Computed values

Q: What does HSE06 give for Al1 H1 Na1 P1 [P6_3mc]?
A: The computed energy gap is 3.18 eV.

Q: What does PET-OMat-S (machine-learned potential) give for Ni1 Si2 V2 [P4/mbm]?
A: The bulk modulus B0 is 174 GPa.

Task: estimate the HSE06 result for As2 Cu1 Se2 Tl3 [P-4m2].
Answer: computed energy gap 0.00 eV

Q: What does vdW-DF-C09 give for Cu1 O2 S1 Si1 [Pmc2_1] (P = 4 GPa) (remark: doubtful: the run may have ended in a false, metastable or unconverged electronic or spin state)?
A: The magnetic moment is 0.00 μB/atom.

Task: estimate the r2SCAN result for Cs1 F6 Hg1 Li1 [P3m1].
Answer: lowest optical phonon frequency at Γ (imaginary shown as negative) -82.61 cm⁻¹

Task: estimate the r2SCAN result for Ag2 As1 Cu1 Te4 [I-4] ((110) plane strained biaxially by -1%) (remark: without LO-TO splitting).
Answer: highest Γ-point phonon frequency 198 cm⁻¹

Q: What does r2SCAN give for In1 Y1 Zr1 [P6_3/mmc] (at the lattice parameters of ScZrIn)?
A: The mean NN distance is 2.965 angstrom and the average of the 11 shortest interatomic distances from the Y site is 3.147 angstrom.

Task: estimate the HSE06 result for Cd1 Hg1 Te2 [R3m].
Answer: computed Eg (direct) 0.519 eV

Task: estimate the PBEsol result for SnHfSi2O8 [P2/m] (on the lattice of SnGeSi2O8).
Answer: computed Eg (direct) 2.191 eV

Q: What does r2SCAN give for Be2 Cd1 Se2 Te4 Zn3 [C2] (uniaxial [100] strain of +1%)?
A: The lowest optical phonon frequency at Γ (imaginary shown as negative) is 46.78 cm⁻¹.

Q: What does PBEsol give for TaZnGaSi [I-4m2]?
A: The ρ × λ (directional average) is 14.77 10⁻¹⁶ Ω m², the ab-plane ρ × λ is 13.18 10⁻¹⁶ Ω m², the ρλ along the c-axis is 19.45 10⁻¹⁶ Ω m², the isotropic Poisson ratio (VRH) is 0.260, the longitudinal sound velocity vl (polycrystalline) is 5.224 km s⁻¹ and the shear sound speed (polycrystalline) is 2.974 km s⁻¹.

Q: What does DSH give for Ag1 Ca1 I1 S1 [R-3m]?
A: The computed Eg (direct) is 3.514 eV.

Q: What does PET-OMat-S (machine-learned potential) give for Ag3 Fe3 O4 [R-3m] (remark: not the ground state)?
A: The polycrystalline shear modulus in the Voigt-Reuss-Hill approximation is 4.36 GPa, the Young's modulus (Voigt–Reuss–Hill average) is 12.41 GPa, the elastic constant C11 is 50.93 GPa, the elastic constant C12 is 38.52 GPa, the elastic constant C13 is 11.82 GPa and the elastic constant C33 is 33.97 GPa.

Q: What does PET-OMAD-S (machine-learned potential) give for Au7Cu [Fmmm]?
A: The bulk modulus B0 is 162 GPa.

Q: What does r2SCAN give for Cu4 Li1 Zr1 [F-43m] (shear strain of +4.5% between the [110] and [001] directions)?
A: The mean NN distance is 2.539 angstrom, the minimum first-shell coordination distance d_min of Cu is 2.393 angstrom and the longest Cu bond length in the first coordination shell is 2.508 angstrom.

Task: estimate the r2SCAN+rVV10 result for Ru3Co2Al5 [P2/m].
Answer: formation energy -0.64 eV per atom